Calculated properties

Formula; Symmetry; Case; Method; Remark; Formation enthalpy [eV/atom]
monoclinic RhBi2; -; -; MACE-MPA-0 (machine-learned potential); -; -0.22
Mg3Zn4Se7; R3m; -; SOGGA; -; -0.83
Y3RhPd2InSn2; Amm2; -; SOGGA; doubtful: it includes the strain energy of another functional's geometry; -0.94
IrRhCo2; I-4m2; -; rev-vdW-DF2; doubtful: it includes the strain energy of another functional's geometry; 0.04
Ca2HgBr6; C2/m; freestanding sheet, layer count 1; rVV10; -; -1.70
CdHg4Se5; I-4; -; r²SCAN+D3(BJ); doubtful: it includes the strain energy of another functional's geometry; -0.32
Sr4Mg5La; P4/mmm; -; r²SCAN+SOC; doubtful: it includes the strain energy of another functional's geometry; -0.06
Ti3VC2P2; P3m1; -; WC; doubtful: it includes the strain energy of another functional's geometry; -1.07
AgBi2Se3Cl; P2_1/m; -; DFT (PBEsol); -; -0.44
SrMgZn; P-6m2; -; DFT-LDA; doubtful: it includes the strain energy of another functional's geometry; -0.08
Ce2Br5; P2_1/m; -; MS1; doubtful: it includes the strain energy of another functional's geometry; -1.99
CaLa4Au5; P4/mmm; -; PET-OMAD-S (machine-learned potential); -; -0.83
AuSnAs; P3m1; -; DFT (PBEsol); -; -0.06
CoPt2Ge4; C2/m; -; rev-vdW-DF2; doubtful: it includes the strain energy of another functional's geometry; -0.35
Ag2CdSnTeS2Se; Cm; -; HSE06 hybrid DFT; -; -0.40
Nb12CuPb3; Fm-3; -; PET-MAD-S 1.6 (machine-learned potential); -; 0.05